Simulation summary

| Crystal | System | Theory | Remark | 0 K thermochemical limit for the reaction [eV] |
|---|---|---|---|---|
| gas-phase dissociative electron attachment e⁻ + Zn(CH2SiMe3)Cl → ZnCl + CH2SiMe3⁻ | - | B2GP-PLYP-D3(BJ)//ωB97X-D3(BJ) | not checked against measurements | 2.43 |
| RuOBr2⁺ formation from gas-phase RuOBr3 (e⁻ + RuOBr3 → RuOBr2⁺ + Br + 2e⁻) | - | r2SCAN-D4//ωB97X-D3(BJ) | not checked against measurements | 11.37 |
| the gas-phase dissociative electron attachment e⁻ + WF3(NH2) → WF2(NH2) + F⁻ | - | CCSD(T)//ωB97X-D3(BJ) | not checked against measurements; a ground state's spin is unsure | 1.89 |
| the gas-phase dissociative ionization e⁻ + SiFI → SiF⁺ + I + 2 e⁻ | - | PBE0-D3(BJ)//ωB97X-D3(BJ) | not checked against measurements | 10.65 |
| the gas-phase dissociative electron attachment e⁻ + MoCl(OEt) → MoCl⁻ + OEt | - | r2SCAN-D4//ωB97X-D3(BJ) | not checked against measurements; a ground state's spin is unsure; a structure keeps a stray imaginary mode | 2.28 |
| the gas-phase dissociative electron attachment e⁻ + ZrCp2 → ZrCp + Cp⁻ | - | PBE0-D3(BJ)//ωB97X-D3(BJ) | not checked against measurements; a ground state's spin is unsure | 2.99 |
| electron-impact fragmentation of SiCl3Br gas into the cation SiCl3⁺ and the atomic anion Br⁻ | - | PBE0-D3(BJ)//ωB97X-D3(BJ) | not checked against measurements | 8.52 |
| the gas-phase dissociative electron attachment e⁻ + SiMe2(SiMe3) → SiMe2 + SiMe3⁻ | - | ωB97M-V//ωB97X-D3(BJ) | not checked against measurements | 1.34 |
| gas-phase dissociative electron attachment e⁻ + SnCl3(dmae) → SnCl2(dmae)⁻ + Cl | dmae: 2-dimethylaminoethoxo | ωB97M-V//ωB97X-D3(BJ) | not checked against measurements | 0.56 |
| the gas-phase dissociative ionization e⁻ + SiBrI2 → SiI2⁺ + Br + 2 e⁻ | - | PBE0-D3(BJ)//ωB97X-D3(BJ) | not checked against measurements | 11.02 |
| the gas-phase dissociative ionization e⁻ + SiOF → SiO + F⁺ + 2 e⁻ | - | ωB97M-V//ωB97X-D3(BJ) | not checked against measurements | 20.91 |
| gas-phase ion-pair formation e⁻ + RhCp(C4H6) → Rh(C4H6)⁺ + Cp⁻ + e⁻ | ligand: butadiene | PBE0-D3(BJ)//ωB97X-D3(BJ) | not checked against measurements | 8.79 |
| electron-impact fragmentation of CFI2 gas into the cation CI2⁺ and the atomic anion F⁻ | - | B2GP-PLYP-D3(BJ)//ωB97X-D3(BJ) | not checked against measurements | 8.93 |
| the gas-phase dissociative electron attachment e⁻ + BMe2(OAc) → BMe(OAc)⁻ + CH3 | - | B2GP-PLYP-D3(BJ)//ωB97X-D3(BJ) | not checked against measurements | 2.79 |
| gas-phase ion-pair formation e⁻ + HfF(NMe2)2 → HfF(NMe2)⁺ + NMe2⁻ + e⁻ | - | B2GP-PLYP-D3(BJ)//ωB97X-D3(BJ) | not checked against measurements | 9.86 |
| gas-phase dissociative ionization e⁻ + AlMe2(NMe3) → AlMe(NMe3) + CH3⁺ + 2 e⁻ | - | B2GP-PLYP-D3(BJ)//ωB97X-D3(BJ) | not checked against measurements | 12.08 |